First-principles data

| crystal | case | method | remark | relative potential energy (reference: substrate at rest, projectile far from the surface) [eV] |
|---|---|---|---|---|
| clean (110) surface of tungsten | one impact of a neutral 25 eV Ar atom, incident along the normal, aimed at a point 0.1 Å from the middle of the widest gap between the top atoms, on a line that passes 1.57 Å from W at the top and 1.73 Å from W at the top, slab at 0 K, at the moment of the greatest force on the projectile | PBEsol on r2SCAN geometries | not checked against measurements; one trajectory, not a mean | 14.15 |
| Cl-terminated Si(100)-(2×1) (one Cl per dimer atom) | one impact of a neutral 50 eV Ar atom, incident along the normal, on a line that passes 1.91 Å from Si 1.2 Å below the top and 0.14 Å from Si 2.5 Å below the top, slab at 0 K, at the moment of the greatest force on the projectile | RPBE on r2SCAN geometries | not checked against measurements; one trajectory, not a mean | 25.09 |